Computed values

ordered SnSSe0.5Te0.5 (space group P3m1), [1-100] axis strained uniaxially by -0.5% by r²SCAN+D3(BJ) → V/N 25.9 Å³/atom
Zn3TeN4 (space group I-42m) by PET-OMat-S (machine-learned potential) → V/N 13.0 Å³/atom